V₄Ni₄GeSi₃ (Pm) by DFT-r2SCAN (remark: doubtful: it includes the strain energy of another functional's geometry) → ΔHf -0.54 eV atom⁻¹
SnGe3Se4 (Pm), -3.6% uniaxial strain along [010] by rev-vdW-DF2 → calculated energy band gap 0.46 eV
SiGa (F4̄3m) by DFT-PBEsol → ΔHf 0.32 eV atom⁻¹
β-PdCu, P = 3 GPa by revPBE (remark: doubtful) → electronic density of states near the Fermi level (within about 0.2 eV) 0.653 states/eV per atom